1. TiTa₂W₃ (P4/mmm): DFT (PBEsol) N(E) within ~0.4 eV of E_F 1.030 states/eV per atom